Sn2ZrTiO6 (Pmm2); PBE (remark: doubtful); CBM effective mass: 0.34 m0
NbMn (#65); r2SCAN; net magnetic moment μ: 1.01 Bohr magnetons per atom
Zn₇GeO₈ (#8); LDA; E_f: -1.47 eV atom⁻¹
SiSbI (P3m1); MACE-MPA-0 (machine-learned potential) (remark: doubtful: it includes the strain energy of another functional's geometry); E_f: 0.11 eV atom⁻¹